Calculated properties

r²SCAN run on Ca₂ZnP (space group No. 38) finished: reflectivity (450 nm) = 37 %, reflectivity (550 nm) = 42 %, reflectivity (633 nm) = 34 %, reflectivity (650 nm) = 34 %
r2SCAN+rVV10 shifted to the HSE06 gap run on C10H12O2S4W (space group P-1) finished: long-wavelength index of refraction = 2.19, optical permittivity ε_opt = 4.78, refractive index n (λ = 589 nm) = 2.62, birefringence in the long-wavelength limit = 0.426, birefringence at 589 nm = 0.659, lowest photon energy with direct absorption coefficient α_dir ≥ 1 μm⁻¹ = 1.87 eV
r²SCAN run on BaAl₄S₇ (space group No. 31) finished: Vzz at the Ba nucleus = 3.96 ×10²¹ V/m², Ba-site field-gradient asymmetry parameter = 0.23, Ba NQCC (absolute value) = 22.6 MHz, highest nuclear quadrupole resonance frequency of barium = 11.4 MHz
r²SCAN run on Nd2SiO5 (space group P21/c) (remark: 4f levels left out) finished: energy above the convex hull = 0.0 meV atom⁻¹, ρ_calc = 5.95 g/cc
r²SCAN run on LaSc₂Pt₂ (space group No. 139) finished: imaginary part of the interband dielectric function at 3 eV = 6.9, imaginary part of the interband dielectric function at 5 eV = 8.2
r²SCAN run on FeNi6Pt (space group P4/mmm) finished: magnetic moment per atom = 0.98 μB/atom
r²SCAN run on AgMoAsO₆ (space group No. 163) finished: shortest As–O bond length = 1.84 angstrom, shortest Mo–O bond length = 1.93 angstrom, shortest Ag–O bond length = 2.44 angstrom
r2SCAN+U+rVV10 run on hydrazinium nickel sulfate (Ni(N₂H₅)₂(SO₄)₂) (space group No. 2) finished: Vzz at the Ni nucleus = -6.29 ×10²¹ V/m², Ni-site field-gradient asymmetry parameter = 0.30, Ni NQCC (absolute value) = 24.6 MHz, highest nuclear quadrupole resonance frequency of nickel = 12.5 MHz, Vzz at the S nucleus = 1.15 ×10²¹ V/m², S-site field-gradient asymmetry parameter = 0.56
r²SCAN run on Ta2Cr3Cu (space group P63/mmc) finished: Js = 0.034 T, Fermi-level spin polarization = -1 %
r²SCAN run on Mg₃Zn₂Al (space group No. 227) finished: Zn 3d electron count per atom (filled states) = 10, mean energy of the filled zinc 3d states measured from the Fermi level = -7.95 eV, Al 3p electron count per atom (filled states) = 3.7, mean energy of the filled aluminum 3p states measured from the Fermi level = -3.51 eV
r²SCAN run on Sr₃HfGe₂O₉ (space group No. 164) finished: K0 = 184 GPa
r²SCAN run on TbPaMoO₆ (space group No. 102) finished: Nv at room temperature = 3.3e+20 cm⁻³, energy separation to the next valence band of the same spin = 0.00 eV, energy distance to the opposite-spin VBM = 2.30 eV
r²SCAN run on MgIrCuIn (space group F-43m) finished: ħω_p = 6.92 eV, rms electron group velocity at EF = 8.51 ×10⁵ m/s, figure of merit ρ0λ = 9.43 ×10⁻¹⁶ Ω m²
r²SCAN run on Y2NiSn3 (space group Cm) finished: Vzz at the Ni nucleus = 1.20 ×10²¹ V/m², Ni-site field-gradient asymmetry parameter = 0.37, Ni NQCC (absolute value) = 4.71 MHz, highest nuclear quadrupole resonance frequency of nickel = 2.40 MHz
r²SCAN run on Ta₁₀Ge₆C (space group No. 162) finished: imaginary part of the interband dielectric function at 0.5 eV = 73, imaginary part of the interband dielectric function at 0.75 eV = 53, imaginary part of the interband dielectric function at 1 eV = 41, imaginary part of the interband dielectric function at 1.25 eV = 34, imaginary part of the interband dielectric function at 1.5 eV = 27, imaginary part of the interband dielectric function at 2 eV = 24
r2SCAN+U+rVV10 run on VMoO5 (space group Cm) finished: conduction-band effective mass = 6.80 m_e
r²SCAN run on Fe₅Rh₄Pd (space group No. 123) finished: imaginary part of the interband dielectric function at 0.5 eV = 37, imaginary part of the interband dielectric function at 0.75 eV = 28, imaginary part of the interband dielectric function at 1 eV = 24, imaginary part of the interband dielectric function at 1.25 eV = 19, imaginary part of the interband dielectric function at 1.5 eV = 18, imaginary part of the interband dielectric function at 2 eV = 27
r²SCAN run on ScCuGa (space group P63/mmc) finished: ΔHf = -0.54 eV/atom
r²SCAN run on Y₄CoAg₃ (space group No. 123) finished: logarithmic volume derivative of the magnetic moment = 0.90, bulk modulus −V(∂P/∂V) = 72.3 GPa
r²SCAN run on Ca₈Pd₂Sb (space group No. 12) finished: imaginary part of the interband dielectric function at 0.5 eV = 45, imaginary part of the interband dielectric function at 0.75 eV = 42, imaginary part of the interband dielectric function at 1 eV = 26, imaginary part of the interband dielectric function at 1.25 eV = 24, imaginary part of the interband dielectric function at 1.5 eV = 17, imaginary part of the interband dielectric function at 2 eV = 8.1
r2SCAN+rVV10 run on AgInZrTe3 (space group P21/m) finished: Ag 4d electron count per atom (filled states) = 9.8, occupied Ag 4d band centre relative to the VBM = -5.19 eV, In 5s electron count per atom (filled states) = 1.8, occupied In 5s band centre relative to the VBM = -4.02 eV, In 5p electron count per atom (filled states) = 1.2, Zr 4d electron count per atom (filled states) = 2.9
r²SCAN run on Y₃FeAl₃Ge₂ (space group No. 189) finished: Vzz at the Y nucleus = -1.50 ×10²¹ V/m², Y-site field-gradient asymmetry parameter = 0.91, Vzz at the Fe nucleus = -2.46 ×10²¹ V/m², Fe-site field-gradient asymmetry parameter = 0.00, Vzz at the Al nucleus = -2.66 ×10²¹ V/m², Al-site field-gradient asymmetry parameter = 0.15
r2SCAN+rVV10 run on LaEuTe₂ (space group No. 166) finished: absolute value of the spin moment μS at the Eu site (SOC included) = 6.85 μ_B
r2SCAN+rVV10 run on Ba₃O₂Br₂ (space group No. 12) finished: cell volume per atom = 29.6 A^3/atom